Calculated properties

Q: What does transition-state theory on rev-vdW-DF2//r²SCAN+rVV10 (no better than guessing on published processes) give for the initial uptake of (cyclopentadienyl)tris(dimethylamido)hafnium with no inhibitor on bare Cu(111) vs. amorphous HfO2 at an F density of 6.7 nm⁻² (precursor at 10 Pa) (remark: this method missed its lab check on sticking probabilities; first steps on ideal surfaces, not a film's selectivity; one patch of a glass that a learned potential made; the limits are for a further step that takes 1 s or no time; the slab has a lower form; this approach missed its lab check on selectivity; uptake on Cu(111) may be too high; uptake on fluorinated HfO2 may be too high)?
A: The lower limit of log10 of the uptake rate on Cu(111) over that on fluorinated HfO2 at 250 °C is -2.5, the lower limit of log10 of the uptake rate on Cu(111) over that on fluorinated HfO2 at 350 °C is -3.1, the upper limit of the common logarithm of the uptake rate on Cu(111) relative to fluorine-terminated HfO2 at 250 °C is 0.8 and the upper limit of the common logarithm of the uptake rate on Cu(111) relative to fluorine-terminated HfO2 at 350 °C is 2.9.